According to DFT (r2SCAN), 3C-SiC (space group F-43m) with 1.56% of the Si atoms replaced by Zn (7.6×10²⁰ cm⁻³) (r2SCAN cell size and shape kept as before doping, periodically spaced neutral dopants, local point group -43m) (remark: not checked against measurements) has a mean nearest-neighbor distance of Zn of 2.039 Å, a displacement of Zn from the lattice site of 0.00 Å, a magnetic moment per dopant of 2 μB and a mean nearest-neighbor distance of the replaced atom in the undoped host of 1.887 Å.
According to r2SCAN+rVV10, scandium-doped tetragonal ZrO2 (space group P42/nmc) with Sc on 12.5% of its cation sites and compensating vacancies on 3.12% of its O sites (εxx = εyy = -2% referred to the polar phase's (111) plane, this phase's own lowest-energy orientation, one SQS realization, Zr28Sc4O62) has a volume per cation site of 33.08 Å³ and a mean in-plane stress (positive if tensile) of -2.4 GPa.
According to HSE06 ΔSCF on r2SCAN+rVV10 geometries, a Cl atom (bonded to Ta, and to In of the surface) of intact adsorbed TaCl5 on amorphous InGaZnO4 with a surface OH density of 6.9 nm⁻² (adsorbed at a surface density of 0.86 × 10¹⁴ per cm²) (remark: not checked against measurements; one small patch, and a learned potential made the glass; the surface is metastable, as it has a lower form; at best metastable, as a reacted form is lower; a bond of the surface opens) has a core-level Cl 2p3/2 binding-energy shift (relative to Cl bonded to Ta in gaseous TaCl5, a mean over 5 such atoms) of -2.25 eV.
According to r2SCAN with semicore states, an O atom (bonded to 2 In and 1 Ga at 1.89 to 2.02 Å) in amorphous InGaO_x (In/Ga = 1/2) (defect-free, melt-quenched sample 5) (remark: such values missed their lab check; a learned potential made the glass) has a quadrupole coupling C_Q of ¹⁷O of 6.05 MHz.
At the DD-r2SCAN level, a defect pair of a N atom occupying an O lattice site and a Si atom occupying an Al lattice site in α-alumina (#167) (lowest-energy configuration for each charge state) (remark: not checked against measurements) shows a transition level above valence band (0/-2) of 8.68 eV, a pressure coefficient of the transition level's height above the valence band (0/-2) of 41 meV/GPa and a pressure coefficient of the transition level's depth below the conduction band (0/-2) of 10 meV/GPa.
According to PBE0-D3(BJ) on r2SCAN+rVV10 geometries, the reaction Si-C + H2S → Si-SH + H-C of one molecule with one Si-C bond in hydrogenated amorphous silicon carbide (SiC:H) with 42% H (modelled as Si40C44H60) (at one 1.9 Å bond picked as typical, with the attacked Si bonded to 4 C, and the leaving C to 2 H and 2 Si at angles of 106°, 108° and 109° to the bond) (remark: the glass is a bond-switching model) has a calculated gap of the cell at Γ (before the molecule comes) of 4.47 eV, a calculated gap of the cell at Γ (with the molecule beside it, before it reacts) of 4.45 eV and a calculated gap of the cell at Γ (in the product) of 4.47 eV.
At the rev-vdW-DF2//r2SCAN+rVV10 level, GeH4 adsorbed on fluorinated anatase TiO2(101), with 5.2 terminal F and 5.2 bridging F per nm² (undissociated, 0.86 molecules/nm²) (remark: not checked against measurements) shows an adsorption energy (negative if bound) of -0.15 eV.
According to r2SCAN on r2SCAN+rVV10 geometries, an O atom (in a molecule with no bond to the surface; bonded to C; accepting an H bond from N) of intact adsorbed acetic acid on amorphous Si3N4 surface with 4.3 NH2 and 4.3 NH groups per nm² (adsorbed at a surface density of 0.86 × 10¹⁴ per cm²) (remark: one small patch, and a learned potential made the glass; the surface is metastable, as it has a lower form) has a Bader charge of O (ground state) of -1.23 e, a Bader charge of O (with the core hole, counting its charge) of -0.69 e and an adsorbate's gain of Bader electrons with the core hole (which overstates the charge transfer) of 0.14.
At the binary-encounter-Bethe (BEB) theory on Hartree-Fock orbitals with an ωB97M-V threshold level, gaseous BrF5 (name: bromine pentafluoride) (remark: this method missed its lab check) shows a peak total electron-impact ionization cross section of 7.46 Å².
At the DFT (r2SCAN) level, monolayer SnGeSeTe adopting the SnS structure, with Ge and Te located above Sn and Se (relaxed from a polar start) (remark: not checked against measurements) shows a valence band maximum relative to the vacuum above of -4.657 eV and a conduction band minimum relative to the vacuum above of -3.550 eV.
According to RPBE ΔSCF on r2SCAN+rVV10 geometries, an N atom (in C9H17N2Zr; bonded to 2 C and Zr, and to Ti of the surface; one of 2 alike) of the adsorbed product of the step ZrCp(NMe2)3 → Zr(C5H5)(NMe2)2* + NMe2* on TiN(100) (clean surface) (adsorbed at a surface density of 0.86 × 10¹⁴ per cm²) (remark: not checked against measurements; the program warned about the relaxation's electronic state; the product may have lower forms) has a core-level N 1s binding-energy shift (relative to N bonded to 2 C and Zr in gaseous ZrCp(NMe2)3, a mean over 3 such atoms, after adding the adsorbate-free surface's work function) of -1.16 eV.
According to DD-PBE0 on HSE06 geometries, a defect pair of a Sn atom occupying a Ga lattice site and H in an interstitial position in gallium arsenide (q = +1, S = 1/2, approximately C_3v symmetry) (remark: this charge is never the stable one) has a net spin on all the As atoms of 0.44 electrons, a net spin on all the Ga atoms of 0.15 electrons, a net spin on all the H atoms of 0.12 electrons and a net spin on all the Sn atoms of 0.29 electrons.
At the HSE06 on r2SCAN geometries level, an In atom (neighbours O at 2.03, 2.12, 2.20, 2.22 and 2.25 Å; nearest metal Zn at 3.14 Å; 2.03 Å from the defect) at an O vacancy with one H 2.4 Å away (charge 0; as H on metal; the missing O was bonded to 2 In, 1 Ga and 1 Zn; the metals nearest to the vacant site are In at 2.0 Å, In at 2.0 Å, In at 2.6 Å, In at 3.3 Å and Ga at 3.5 Å) in amorphous 5:1:3 indium-gallium-zinc oxide (remark: not checked against measurements; a learned potential made the glass; the structure isn't a minimum in HSE06; it may ionize in a larger cell; this method's Ga and In couplings were 30 to 70% too small in two measured radicals; the isotropic part lacks core polarization; this form is never the stable one in HSE06) shows an isotropic ¹¹⁵In hyperfine coupling of 1007 MHz, a principal ¹¹⁵In hyperfine value (smallest in size) of 970 MHz, a principal ¹¹⁵In hyperfine value (middle in size) of 972 MHz and a principal ¹¹⁵In hyperfine value (largest in size) of 1079 MHz.
According to RPBE, Hf diffusion along the coincident-site Ru(0001)/TiN(111) heterointerface (Ti-terminated TiN) (domain-matched at 16:13 surface unit cells, 13.9° twist, TiN carrying strains of 0.3% and 0.3%) (remark: the same calculation in r2SCAN missed its lab check; an idealized interface) has an energy of the substitutional Hf above the most stable state of Hf there of 0.00 eV and an energy of the pair of substitutional Hf and a vacancy on Ru sites above the most stable state of Hf there of 1.28 eV.
According to LAK on r2SCAN geometries, an O atom (bonded to 2 In and 2 Zn; 2.83 Å from the defect) at an O vacancy (charge +2; the missing O was bonded to 2 In and 1 Zn; nearest metals Zn at 2.3 Å, In at 2.3 Å, In at 2.8 Å, In at 3.1 Å and In at 3.2 Å) in amorphous In-Ga-Zn oxide (In:Ga:Zn = 2:1:3) (remark: such values missed their lab check; a learned potential made the glass) has a quadrupole coupling C_Q of ¹⁷O of 3.93 MHz.
At the HSE06 ΔSCF on r2SCAN+rVV10 geometries level, a Xe atom (no bond to the surface) of reacted XeF2 (split into Xe (with no bond to the surface), F (on Ge and Si) and F (on Si)) on Cl-terminated Si0.5Ge0.5(100)-(2×1) (one Cl per dimer atom) (adsorbed at a surface density of 0.82 × 10¹⁴ per cm²) (remark: its lab check passed, but had no case like this; one random arrangement of the alloy; other products may be lower) shows a core-level Xe 3d5/2 binding energy (from the vacuum level of the adsorbate-free surface, calibrated to one measured line) of 675.37 eV.
According to rev-vdW-DF2//r2SCAN+rVV10, the removal of one surface atom as PI3(g) on initially bare InP(110), after adsorbing 5.4 I per nm² (1.47 nm² cell) (remark: not checked against measurements; a rebuilt layer, which a real surface needn't reach; an upper bound) has a removal energy (at the easiest site found, with any ligands taken from the surface) of 3.42 eV.
At the ωB97X-D3(BJ) level, the gas-phase abstraction Si(CH3)3(N(CH3)2) + F → Si(CH2)(CH3)2(N(CH3)2) + HF shows a F-H distance (new bond in the second product) of 0.93 Å, a F-H Mayer bond order (new bond in the second product) of 0.97 and a Hirshfeld charge on the F in the second product of -0.22 e.
At the rev-vdW-DF2 level, HCl adsorbed on Cl-precovered (9.9 nm⁻²) Si-terminated CoSi2(111) (in-plane cell area 1.12 nm²) (remark: the surface itself rearranges; the layer rearranges into a lower form than its reference; the layer has a lower arrangement that the search missed; may include a further rebuilding of the surface) shows a Cl-H bond length within the adsorbate of 1.30 Å.
At the LAK on r2SCAN geometries level, an O atom (bonded to 2 Ga and 1 Zn; 2.82 Å from the defect) at an O vacancy holding two H (charge +2; as one H on metal and a hydroxyl; the missing O was bonded to 1 Ga and 3 Zn; nearest metals Zn at 1.7 Å, Zn at 2.0 Å, Zn at 2.9 Å, Ga at 3.0 Å and Zn at 3.1 Å) in amorphous GaZnO_x (Ga/Zn = 1/2) (remark: such values missed their lab check; a learned potential made the glass; includes a lasting rearrangement of the glass) shows a quadrupole coupling C_Q of ¹⁷O of 4.74 MHz.
At the LAK on r2SCAN geometries level, a Ga atom (bonded to 5 O; 3.61 Å from the defect) at an O vacancy with one H 3.0 Å away (charge -1; as H on metal; the missing O was bonded to 3 Ga; the metals nearest to the vacant site are Ga at 1.0 Å, Ga at 1.8 Å, Ga at 2.5 Å, Ga at 3.0 Å and Ga at 3.2 Å) in amorphous Ga2O3 (remark: such values missed their lab check; a learned potential made the glass; metals trap two of the electrons; includes a lasting rearrangement of the glass) shows a quadrupole coupling C_Q of ⁷¹Ga of -19.0 MHz.
According to HSE06 at r2SCAN's lattice, a defect pair of a S atom occupying a P lattice site and H in an interstitial position in gallium phosphide (defect charge 0, point group C3v) has a bond length H-Ga (at the defect, 64-site cell, one k-point) of 1.627 Å and a mean distance from S to 3 Ga neighbours (for the defect's S, 64-site cell, one k-point) of 2.366 Å.
At the r2SCAN+rVV10 level, NbOI2-structured monolayer TiOI2 (relaxed from a polar start) (remark: this method missed its lab check) shows a polar displacement of the metals along the metal-oxygen chain axis of 0.199 Å.
According to HSE06 on r2SCAN geometries, an O atom (bonded to 3 In; 2.62 Å from the defect) at interstitial H (charge -1; as H on metal; nearest metals In at 1.7 Å, In at 2.0 Å, In at 3.1 Å, In at 3.5 Å and Ga at 3.7 Å) in amorphous 10:1:1 indium-gallium-zinc oxide (remark: such values missed their lab check; a learned potential made the glass; usually not the lowest form at this charge) has a quadrupole coupling C_Q of ¹⁷O of 3.65 MHz.